DFT results

orthorhombic Sc₄Cu₄Al₄InSn₃ in Immm, No. 71; HSE06; electronic density of states near the Fermi level (within about 0.4 eV): 0.294 states/eV per atom; ΔE_mix vs. Pmmm ScCuAlSn and Pmmm ScCuAlIn: -7.128 meV atom⁻¹
monoclinic CdGeAs₂ (cadmium germanium arsenide) in Cm, No. 8; PBEsol; electronic density of states near the Fermi level (within about 0.4 eV): 0.289 states/eV per atom
monoclinic TiNi₂Al₅ in P2/m, No. 10; r2SCAN; electronic density of states near the Fermi level (within about 0.4 eV): 0.548 states/eV per atom
delafossite PdCoO2 in R-3m, Rh substituting for Pd, 14.3% Rh; LDA; electronic density of states near the Fermi level (within about 0.4 eV): 0.439 states/eV per atom
hexagonal Mg₁₄NbCu in P6̄m2, No. 187, neutral Hᵢ, 48 atoms/cell; HSE06; electronic density of states near the Fermi level (within about 0.4 eV): 0.384 states/eV per atom
hexagonal CaNi₃Cu₂ in P6/mmm, No. 191, Au_{Ni}, 1/18 substitution; HISS; electronic density of states near the Fermi level (within about 0.4 eV): 0.344 states/eV per atom
rhombohedral FeGa in R3̄m, No. 166, Si_{Ga} (site 1 of 3), 1/13 substitution; PBEsol; electronic density of states near the Fermi level (within about 0.4 eV): 0.776 states/eV per atom; degree of spin polarisation around EF: -30.52 %; total spin magnetic moment of the cell: 21.83 μ_B; largest atomic spin magnetic moment: 1.977 μ_B
Ba2Ag4Sn3Ge in P-4m2, neutral Ge interstitial, 30-atom cell; r2SCAN; electronic density of states near the Fermi level (within about 0.4 eV): 0.415 states/eV per atom